At the HSE06 on r2SCAN geometries level, a Ga atom (neighbours O at 1.81, 1.81 and 1.89 Å; nearest metal Zn at 3.01 Å; 1.77 Å from the defect) with the most spin in its sphere at an O vacancy (charge +1; the missing O was bonded to 1 In, 1 Ga and 1 Zn; nearest metals Ga at 1.8 Å, Zn at 1.9 Å, In at 2.4 Å, Zn at 3.3 Å and Zn at 3.4 Å) in a-InGaZnO (In:Ga:Zn = 2:1:2) (remark: a learned potential made the glass; this form is never the stable one in HSE06) shows a N$_{s}$↑ − N$_{s}$↓ in the atom's PAW sphere of 0.041 electrons, an α minus β p-electron population in the atom's PAW sphere of 0.070 electrons and a spin-up minus spin-down d occupation in the atom's PAW sphere of 0.016 electrons.
According to HSE06 on r2SCAN geometries, an In atom (neighbours O at 2.16, 2.16, 2.24 and 2.32 Å; nearest metal Zn at 3.29 Å; 1.96 Å from the defect) with the most spin in its sphere at an O vacancy (charge +1; the missing O was bonded to 1 In, 1 Ga and 1 Zn; nearest metals In at 2.0 Å, Zn at 2.0 Å, Ga at 2.6 Å, Ga at 3.2 Å and In at 3.8 Å) in melt-quenched amorphous InGaZnO$_{4}$ (quench rate 3 K/ps) (remark: a learned potential made the glass; it may ionize in a larger cell; this form is never the stable one in HSE06) has a N$_{s}$↑ − N$_{s}$↓ in the atom's PAW sphere of 0.202 electrons, an α minus β p-electron population in the atom's PAW sphere of 0.077 electrons and a spin-up minus spin-down d occupation in the atom's PAW sphere of 0.003 electrons.
At the LAK on r2SCAN geometries level, an O atom (neighbours Ga at 1.84 Å (which has 4 O), Ga at 1.86 Å (3 O), Ga at 1.94 Å (5 O); 3.21 Å from the defect) at an O vacancy holding one H (charge 0; as H on metal; the missing O was bonded to 3 Ga; nearest metals Ga at 1.6 Å, Ga at 1.8 Å, Ga at 2.0 Å, Ga at 3.5 Å and Ga at 3.5 Å) in Ga-Zn-O in the amorphous phase (Ga:Zn at. ratio 5:1) (remark: a learned potential made the glass; the structure isn't a minimum in HSE06; this form is never the stable one in HSE06) shows a N$_{s}$↑ − N$_{s}$↓ in the atom's PAW sphere of 0.005 electrons and an α minus β p-electron population in the atom's PAW sphere of 0.070 electrons.
At the HSE06 on r2SCAN geometries level, a Ga atom (neighbours O at 1.86, 1.86, 1.89 and 1.90 Å; nearest metal Ga at 2.90 Å; 2.35 Å from the defect) at interstitial H (charge 0; as a hydroxyl; nearest metals Ga at 2.4 Å, Ga at 2.6 Å, Ga at 2.6 Å, Ga at 3.2 Å and Ga at 3.2 Å) in non-crystalline Ga$_{2}$O$_{3}$ (remark: a learned potential made the glass; this form is never the stable one in HSE06) shows a N$_{s}$↑ − N$_{s}$↓ in the atom's PAW sphere of 0.003 electrons, an α minus β p-electron population in the atom's PAW sphere of -0.001 electrons and a spin-up minus spin-down d occupation in the atom's PAW sphere of 0.001 electrons.
At the r2SCAN level, an In atom (neighbours O at 2.08, 2.12, 2.15 and 2.28 Å; nearest metal Ga at 3.06 Å; 1.82 Å from the defect) with the most spin in its sphere at an O vacancy (charge +1; the missing O was bonded to 3 In; nearest metals In at 1.8 Å, In at 2.1 Å, In at 2.3 Å, In at 3.1 Å and Ga at 3.3 Å) in amorphous In-Ga-Zn oxide (In:Ga:Zn = 2:1:1) (remark: a learned potential made the glass; it may ionize in a larger cell; this form is never the stable one in HSE06) shows a N$_{s}$↑ − N$_{s}$↓ in the atom's PAW sphere of 0.101 electrons, an α minus β p-electron population in the atom's PAW sphere of 0.061 electrons and a spin-up minus spin-down d occupation in the atom's PAW sphere of 0.004 electrons.
According to HSE06 on r2SCAN geometries, an O atom (neighbours Ga at 1.81 Å (which has 3 O), Ga at 1.88 Å (4 O), In at 2.19 Å (5 O); 2.78 Å from the defect) at an O vacancy (charge +1; the missing O was bonded to 3 Ga; nearest metals Ga at 1.7 Å, Ga at 2.1 Å, Ga at 2.4 Å, Ga at 3.4 Å and In at 3.6 Å) in amorphous In-Ga-Zn oxide (In:Ga:Zn = 1:4:1) (remark: a learned potential made the glass; this form is never the stable one in HSE06) has a N$_{s}$↑ − N$_{s}$↓ in the atom's PAW sphere of 0.005 electrons and an α minus β p-electron population in the atom's PAW sphere of 0.063 electrons.
According to HSE06 on r2SCAN geometries, an O atom (neighbours Zn at 1.85 Å (which has 3 O), Zn at 1.89 Å (4 O), Zn at 1.89 Å (4 O); 3.14 Å from the defect) at interstitial H (charge 0; as H on metal; nearest metals Zn at 1.7 Å, Zn at 1.8 Å, Zn at 3.1 Å, Zn at 3.3 Å and Ga at 3.3 Å) in Ga-Zn-O in the amorphous phase (Ga:Zn at. ratio 1:5) (remark: a learned potential made the glass; the structure isn't a minimum in HSE06; this form is never the stable one in HSE06) has a N$_{s}$↑ − N$_{s}$↓ in the atom's PAW sphere of 0.002 electrons and an α minus β p-electron population in the atom's PAW sphere of 0.071 electrons.
According to HSE06 on r2SCAN geometries, an In atom (neighbours O at 2.05, 2.11, 2.13 and 2.29 Å; nearest metal Ga at 2.90 Å; 4.99 Å from the defect) with the most spin in its sphere at an O vacancy (charge +1; the missing O was bonded to 2 Ga and 1 Zn; nearest metals Zn at 2.0 Å, Ga at 2.3 Å, Ga at 2.4 Å, Ga at 3.0 Å and In at 3.4 Å) in a-InGaZnO (In:Ga:Zn = 1:3:2) (remark: a learned potential made the glass; this form is never the stable one in HSE06) has a N$_{s}$↑ − N$_{s}$↓ in the atom's PAW sphere of 0.094 electrons, an α minus β p-electron population in the atom's PAW sphere of 0.045 electrons and a spin-up minus spin-down d occupation in the atom's PAW sphere of 0.017 electrons.
At the LAK on r2SCAN geometries level, an O atom (neighbours Ga at 1.83 Å (which has 3 O), Zn at 1.97 Å (4 O), Ga at 2.11 Å (5 O); 2.0 Å from the defect) at an O vacancy holding one H (charge 0; as H on metal; the missing O was bonded to 2 Ga and 2 Zn; nearest metals Zn at 1.9 Å, Zn at 2.0 Å, Ga at 2.4 Å, Ga at 2.4 Å and Zn at 3.1 Å) in Ga-Zn-O in the amorphous phase (Ga:Zn at. ratio 1:1) (remark: a learned potential made the glass; this form is never the stable one in HSE06) shows a N$_{s}$↑ − N$_{s}$↓ in the atom's PAW sphere of 0.010 electrons and an α minus β p-electron population in the atom's PAW sphere of 0.114 electrons.
According to r2SCAN, an O atom (neighbours Ga at 1.87 Å (which has 4 O), Zn at 1.99 Å (4 O), In at 2.09 Å (4 O), Zn at 2.28 Å (5 O); 3.78 Å from the defect) at an O vacancy holding one H (charge 0; as H on metal; the missing O was bonded to 2 In and 2 Zn; nearest metals In at 1.9 Å, Zn at 2.0 Å, Zn at 2.2 Å, In at 2.7 Å and Zn at 3.5 Å) in a-InGaZnO (In:Ga:Zn = 1:1:2) (remark: a learned potential made the glass; this form is never the stable one in HSE06) has a N$_{s}$↑ − N$_{s}$↓ in the atom's PAW sphere of 0.004 electrons and an α minus β p-electron population in the atom's PAW sphere of 0.047 electrons.